Computed values

r²SCAN+rVV10 predicts that initially adsorbate-free anatase TiO₂(001) with 5.5 × 10¹⁴ O atoms/cm² replaced, 2 Cl for each O (1.28 nm² cell) (remark: a rebuilt layer, which a real surface needn't reach; from a provisional projection; the starting surface has a lower form) has a mean Cl-Ti ICOHP (added Cl bonded to 1 Ti) of -4.94 eV and a mean Cl-Ti bond order ICOBI (added Cl bonded to 1 Ti) of 1.05.